First-principles data

According to PBEsol, Ga$_{2}$Al$_{2}$ScN$_{5}$ (I$\bar{4}$m2) (Imm2 order with 0% unlike pairs) (remark: doubtful: it relaxed to a cell whose proportions differ from the given one's by over 8%) has a ΔE relative to the Imm2 ordered structure (40% unlike pairs) of -0.633 meV per atom.
According to r2SCAN, ZnCd$_{4}$Se$_{3}$STe (C2) (C2 order with 40% unlike pairs) has a ΔE relative to the Imm2 ordered structure (40% unlike pairs) of -0.357 meV per atom.
At the PBEsol level, Zn$_{3}$HgBeSe$_{5}$ (C2) (C2 order with 50% unlike pairs) (remark: doubtful: it relaxed to a cell whose proportions differ from the given one's by over 8%) shows a ΔE relative to the Imm2 ordered structure (40% unlike pairs) of -0.423 meV per atom.